First-principles data

* Li2O (Pnma), electrons: r2SCAN+SOC thermoelectric power (TEP) at 600 K with doping of 1e+18 per cubic centimetre -556 μV K⁻¹, thermoelectric power (TEP) at 600 K with doping of 1e+19 per cubic centimetre -360 μV K⁻¹, thermoelectric power (TEP) at 600 K with doping of 1e+20 per cubic centimetre -174 μV K⁻¹, thermoelectric power (TEP) at 600 K with doping of 1e+21 per cubic centimetre -51 μV K⁻¹
* Li5ReO6 (C2/m): r²SCAN one-dimensional rms displacement of Li atoms at 298 K 0.119 angstrom, one-dimensional rms displacement of Re atoms at 298 K 0.059 angstrom, one-dimensional rms displacement of O atoms at 298 K 0.076 angstrom